Q: What does HSE06 on r2SCAN geometries give for Cd substituting for Al at the Al core of a 30° Shockley partial in aluminum antimonide [#216] (Burgers vector 1/6⟨112⟩, line along ⟨110⟩, glide plane (111), core structure: glide set, with its core atoms paired along the line, one defect per 17.5 Å of line) (remark: the same calculation in r2SCAN missed its lab check in Si; includes the potential of a charged line, which depends on the cell)?
A: The defect–dislocation interaction energy at defect charge q = -1, with attraction counted as positive is 0.12 eV.